DFT results

1. CuBO₂ delafossite: hybrid DFT (HSE06) calculated energy band gap 2.97 eV
2. BaCuSeF [P4/nmm]: r2SCAN+rVV10 calculated lowest direct bandgap 1.69 eV; vs observed: band gap = 3.0 eV (298 K, bulk sample, undoped)
3. NaMgSeCl [Pmc2₁]: r2SCAN, for one domain at 0 K absolute value of the piezoelectric charge constant d33 along the c axis 23.4 pC/N
4. LiZn₄N₃ [P3m1]: hybrid DFT (HSE06) calculated energy band gap 0.65 eV
5. Zn₃AlAsTe₃ [R3m]: r2SCAN+rVV10 low-frequency dielectric constant 10.7
6. ZrSn [F-43m]: hybrid DFT (HSE06) formation energy 0.60 eV atom⁻¹
7. CsRuPt₃P₂ [P4/nmm]: DFT (PBEsol) magnetic moment per atom 0.00 μB per atom
8. CaZrAs [I4/mmm]: r2SCAN+rVV10 cell volume per atom 23.0 Å3/atom
9. SrSnGeSe₄ [Cc]: r2SCAN+rVV10 ρ_calc 5.11 g/cm^3, E_compound − E_competing phases 14 meV atom⁻¹, cohesive energy per atom 3.85 eV atom⁻¹
10. YMgSn [I4/mmm]: DFT (r2SCAN) logarithmic moment ω_log of the Eliashberg spectral function at the r2SCAN level 15.7 meV, λ⟨ω²⟩ (r2SCAN) 66 meV²
11. PdGe₃P₄ [I-42m]: a learned potential, quasi-harmonic to first order, on a structure that the potential relaxed and DFT didn't αc (300 K, MLIP) 5.1 10⁻⁶/K
12. PbZrCl₂ [P-6m2]: r2SCAN+rVV10 cell volume per atom 26.2 Å3/atom
13. Hg3(BF4)F [I-4]: hybrid DFT (HSE06) calculated energy band gap 2.93 eV
14. ferric antimonate (FeSbO₄) [Cmmm]: hybrid DFT (HSE06) calculated energy band gap 3.12 eV
15. SrCd2As2 [P-3m1]: r2SCAN+rVV10 r2SCAN BTE 4ph share of heat-carrying phonon scattering at T = 300 K 8 %, lattice contribution to the thermal conductivity at 300 K, maximized over direction (Boltzmann equation, r2SCAN functional) 3.50 W m-1 K-1
16. CaAs [P6₃/mmc]: r2SCAN+rVV10, for the best-conducting or the mean polarisation threshold energy for interband transitions to give ε″ = 1 (most conductive or averaged polarisation) 2.05 eV
17. Ag₂InRhF₈ [Cm]: r2SCAN+rVV10 cell volume per atom 14.4 Å3/atom
18. LiScSi [P-62m]: DFT (r2SCAN) planar-surface αs 49 %, negative of the ratio of the real to the imaginary part of the permittivity at 633 nm 0.00, reflectance at 633 nm 55 %, visible light transmission (VLT) at 10 nm film thickness 20 %, ΔR between polarizations at 633 nm 4 points, mean imaginary relative permittivity ε″ due to interband transitions in the 800–2500 nm range 16.5
19. AgBi(IO₃)₄ [Cc]: hybrid DFT (HSE06) calculated energy band gap 3.76 eV
20. KSr₃PaO₆ [R-3c]: DFT (r2SCAN) formation energy -3.11 eV atom⁻¹
21. CaRhBN [P4/nmm]: DFT (r2SCAN) formation energy -1.01 eV atom⁻¹
22. Tl2TeS2 [Cmc21]: HSE06 with spin-orbit coupling difference between the direct and fundamental band gaps (HSE06+SOC) 0.30 eV, HSE06 band gap reduction due to spin-orbit coupling 0.11 eV
23. CoSbTe [P21/c]: DFT (r2SCAN) magnetic moment per atom 0.00 μB per atom
24. K₄Ge₂SiTe₆ [P1]: DFT (r2SCAN) r2SCAN-calculated ε_inf 6.60
25. sulvanite-type copper vanadium telluride, temperature: 300, bands: hse06, carriers: electrons, doping: 19: r2SCAN's bands fitted to HSE06's (with spin-orbit coupling) bandgap of the input band structure (HSE06 with SOC) 1.05 eV
26. ScMg₂ [I4/mmm]: anisotropic Eliashberg theory in PBEsol Tc (aniso. Eliashberg) 0.0 K
27. CaScMg₆B₄ [P3m1], wavelength: 700, thickness: 10: DFT (r2SCAN) yellowness (b*) 2, chroma C* 3, planar-surface αs 22 %, visible light transmission (VLT) at 10 nm film thickness 30 %, bandwidth of hyperbolic dispersion 0.00 eV, ΔR between polarizations at 700 nm 4 points
28. Ba₂PdTiO₅ [P4/mmm]: r2SCAN+rVV10 magnetic moment per atom 0.00 μB per atom
29. CaPtSn [Pnma]: DFT (r2SCAN) bandwidth of hyperbolic dispersion 0.00 eV, chroma C* 14, L* colour parameter 73, CIE a* 13, yellowness (b*) 5, lowest principal plasma energy 3.10 eV
30. YbCu2Si2 [I4/mmm]: DFT (r2SCAN) plasma energy ħω_p (r2SCAN) 4.73 eV, r2SCAN resistivity of a square wire of width 8 nm at 300 K 18.0 micro-ohm cm, Ziman resistivity ρe-ph at T = 77 K (r²SCAN) 1.16 micro-ohm cm, r2SCAN phonon-limited TCR at 300 K 0.39 % per K, Drude momentum relaxation time at T = 300 K calculated with r²SCAN 26.1 fs, ρ_max/ρ_min over crystal directions in r2SCAN 1.24
31. B20 RuGe: DFT (r2SCAN) formation energy -0.26 eV atom⁻¹
32. CaBeC [P-6m2]: DFT (r2SCAN) formation energy 0.02 eV atom⁻¹